Calculated properties

With r²SCAN, we obtain for Ag2BaMg2 (No. 139) an imaginary part of the interband dielectric function at 0.5 eV of 78, an imaginary part of the interband dielectric function at 0.75 eV of 50, an imaginary part of the interband dielectric function at 1 eV of 33, an imaginary part of the interband dielectric function at 1.25 eV of 23, an imaginary part of the interband dielectric function at 1.5 eV of 18 and an imaginary part of the interband dielectric function at 2 eV of 9.7.

With r²SCAN, we obtain for AuCu3-type Sn3Y an imaginary part of the interband dielectric function at 0.5 eV of 92, an imaginary part of the interband dielectric function at 0.75 eV of 43, an imaginary part of the interband dielectric function at 1 eV of 45, an imaginary part of the interband dielectric function at 1.25 eV of 40, an imaginary part of the interband dielectric function at 1.5 eV of 33 and an imaginary part of the interband dielectric function at 2 eV of 24.